DFT-HSE06 gives Y in an interstitial position in Si (charge +2, spin 1/2, about C3v symmetry, nucleus: Si with 4 Si at 2.33 to 2.54 Å and 1 Y at 2.87 Å, 2.87 Å from the atom with the most spin, mean of 3 alike) (remark: the isotropic part lacks core polarization) a ²⁹Si principal hyperfine coupling constant (smallest in magnitude) of 1.33 MHz, a median-magnitude eigenvalue of A(²⁹Si) of 1.80 MHz and a ²⁹Si A-tensor eigenvalue of greatest magnitude of -24.0 MHz.

DFT-HSE06 predicts that B substituting for C adjacent to O in an interstitial position in 4H-SiC (4H polytype, charge 0, spin 1/2, on the hexagonal site of C, about Cs symmetry, nucleus: Si with 1 O at 1.85 Å, 3 C at 1.86 to 1.91 Å and 1 B at 2.09 Å, 2.09 Å from the atom with the most spin) (remark: this charge is never the stable one; the isotropic part lacks core polarization) has a ²⁹Si principal hyperfine coupling constant (smallest in magnitude) of -35.9 MHz, a median-magnitude eigenvalue of A(²⁹Si) of -40.0 MHz and a ²⁹Si A-tensor eigenvalue of greatest magnitude of -92.4 MHz.

DFT-HSE06 predicts that Sc substituting for Si in α-quartz SiO$_{2}$ in P3$_{2}$21 (charge 0, spin 1/2, about C1 symmetry, nucleus: Si with 4 O at 1.59 to 1.67 Å, 1.67 Å from the atom with the most spin) (remark: HSE06, which gave the structure, may spread the hole too far; the isotropic part lacks core polarization) has a ²⁹Si principal hyperfine coupling constant (smallest in magnitude) of 31.8 MHz, a median-magnitude eigenvalue of A(²⁹Si) of 34.1 MHz and a ²⁹Si A-tensor eigenvalue of greatest magnitude of 35.2 MHz.

DFT-HSE06 predicts that P substituting for N in beta-Si$_{3}$N$_{4}$ in P6$_{3}$/m (charge +1, spin 1/2, on the N site with 3 Si at a mean 1.73 Å, about C3h symmetry, nucleus: Si with 3 N at 1.70 to 1.71 Å and 1 P at 2.12 Å, 2.12 Å from the atom with the most spin, mean of 3 alike) (remark: this charge is never the stable one; the isotropic part lacks core polarization) has a ²⁹Si principal hyperfine coupling constant (smallest in magnitude) of 19.0 MHz, a median-magnitude eigenvalue of A(²⁹Si) of 19.9 MHz and a ²⁹Si A-tensor eigenvalue of greatest magnitude of 22.9 MHz.